Computed values

LiHgTe (Pnma, no. 62), (100) surface plane, slab thickness = 7.8 Å
functional: r²SCAN
remark: doubtful: the cells may differ in a second way, such as a distortion that only some of them made, so their differences needn't come from the stated change
calculated band gap E$_{g}$: 1.0 eV

Sn$_{2}$SeTe (C2/m, no. 12), (100) surface plane, slab thickness = 14.2 Å
functional: GGA-PBEsol
surface energy σ: 0.4 J/m^2

wurtzite BP (P63mc), (10-10) surface, 11.0 Å film
functional: GGA-PBEsol
conduction band minimum below the vacuum level: 4.5 eV

Pd3PtTe4 (P-3m1), (10-10) surface, 10.8 Å film
functional: GGA-PBE
calculated band gap E$_{g}$: 0.0 eV

SbNbS4 (P2/m), sheet, 2 layers
functional: GGA-PBE
work function φ: 5.6 eV

AlRhRuTi (P4mm, no. 99)
functional: GGA-PBEsol
remark: doubtful: differences from other cells or methods may come from unequal k-meshes, smearings or other settings
elastic stiffness constant C$_{44}$: 104.0 GPa

InAl$_{3}$Sr$_{2}$S$_{8}$ (Pm, no. 6)
functional: GGA-PBE
electron effective mass: 1.29 mₑ

SnSiGe2 (R3m), (11-20) surface, 8.2 Å film, hydrogen-capped
functional: GGA-PBEsol
E$_{vac}$ − E$_{VBM}$: 4.5 eV

SiAs, two-dimensional crystal
functional: r2SCAN+D3(BJ)
calculated band gap E$_{g}$: 1.8 eV

ε-InSe, two-dimensional crystal, 2-layer-thick film
functional: optB88-vdW
electron effective mass: 0.15 mₑ

pyrochlore Ti$_{2}$La$_{2}$O$_{7}$ (Fd-3m, no. 227), neutral missing Ti atom, 44-atom supercell
functional: r²SCAN
total magnetic moment per cell: 4 μB
highest spin moment of any atom: 0.636 μB

Nb$_{4}$AsP$_{3}$ (Cm, no. 8)
functional: r²SCAN
density of electronic states g(E) within roughly 0.4 eV on either side of the Fermi level: 0.243 states/eV per atom

CrKAs$_{2}$S$_{7}$ (C2, no. 5)
functional: MACE-MPA-0 (machine-learned potential)
average volume per atom: 26 Å3/atom

Pb$_{2}$SeTe (R-3m, no. 166), (11-20) surface plane, slab thickness = 8.9 Å
functional: r²SCAN
remark: doubtful: it includes the strain energy of another functional's geometry
surface energy σ: 0.3 J/m^2

WGeSi (I4mm, no. 107), (110) surface plane, slab thickness = 11.6 Å
functional: revPBE
remark: doubtful: it includes the strain energy of another functional's geometry
surface energy σ: 1.8 J/m^2

InBr$_{3}$ (C2/m, no. 12), two-dimensional crystal, 1 monolayer
functional: GLLB-SC
calculated minimum direct energy gap: 5.052 eV